* 3R-MoS2 (space group R3m), Sn-on-Mo substitution (Sn_Mo): r²SCAN+rVV10 d_min(Sn–S), q = 0 2.51 Å, tin displacement from the lattice site in the 0 charge state 0.01 Å, d_min(Sn–S), q = -1 2.51 Å, tin displacement from the lattice site in the -1 charge state 0.01 Å, d_min(Sn–S), q = -2 2.51 Å, tin displacement from the lattice site in the -2 charge state 0.02 Å